Q: What does DFT (PBEsol) give for α-sodium hexafluoroarsenate(V) (compare: elements)?
A: The PBEsol equilibrium volume is 14.79 Å^3/atom and the PBEsol formation energy is -2.406 eV atom⁻¹.

Task: estimate the DFT (PBE) result for MgSn2 in Immm.
Answer: ρ_calc 5.67 g/cm3, energy relative to competing phases 56 meV/atom, E_coh 2.65 eV atom⁻¹ and electronic density of states at the Fermi level N(E_F) 0.49 per eV per atom

Task: estimate the r2SCAN meta-GGA result for sodium hexafluorostannate(IV) in P42/mnm.
Answer: shear modulus μ 18 GPa and Young's modulus 47 GPa

Task: estimate the r²SCANh result for HfZr2O6 in Immm.
Answer: theoretical minimum direct band gap 5.02 eV, ρ_calc 7.77 g/cm3 and energy relative to competing phases 61 meV/atom

Task: estimate the r²SCAN+U result for CoMo4O6(OH)2 in C2.
Answer: mean atomic volume 11.4 Å^3/atom

Q: What does r2SCAN meta-GGA give for Na2CdS2 in I41/acd?
A: The enthalpy of formation is -0.81 eV atom⁻¹.

Q: What does r2SCAN meta-GGA give for LuInIr2S6 in R3?
A: The shear modulus μ is 41 GPa and the Young's modulus is 110 GPa.

Q: What does PBE0 give for orthorhombic NaClO4 in Cmcm?
A: The enthalpy of formation is -0.56 eV atom⁻¹.
As measured, NaClO4 (Cmcm) has a formation enthalpy of -382 kJ/mol (rhombic, 298 K).

Task: estimate the r2SCAN meta-GGA result for Nb4AuCd in Cmmm.
Answer: enthalpy of formation -0.08 eV atom⁻¹

Task: estimate the r2SCAN meta-GGA result for MnCo4Ga in Cmmm.
Answer: magnetic moment 1.73 μB per atom

Task: estimate the r²SCAN+rVV10 result for Cs2Li2Al3Cl13 in P1.
Answer: theoretical VBM–CBM gap 5.85 eV

Q: What does r2SCAN meta-GGA give for MgAu4Sn5 in Pmc21?
A: The ρ_calc is 9.94 g/cm3, the energy relative to competing phases is 25 meV/atom, the E_coh is 3.37 eV atom⁻¹ and the electronic density of states at the Fermi level N(E_F) is 0.37 per eV per atom.

Q: What does r2SCAN meta-GGA give for Tm6PtSi2 in P-62m?
A: The mean atomic volume is 23.8 Å^3/atom.

Task: estimate the HSE06 hybrid DFT result for Th3Ni3Bi4 in I-43d.
Answer: theoretical VBM–CBM gap 1.00 eV

Task: estimate the r2SCAN meta-GGA result for FeIr3 in Cmmm.
Answer: ρ_calc 19.00 g/cm3, energy relative to competing phases 7 meV/atom, E_coh 6.62 eV atom⁻¹ and electronic density of states at the Fermi level N(E_F) 0.80 per eV per atom
Experiment gives FeIr3 (chengdeite, Pm-3m) a density of 19.3 g/cm³ (X-ray density).

Q: What does HSE06 hybrid DFT give for BaHgBO3 in C2/m?
A: The theoretical minimum direct band gap is 3.86 eV.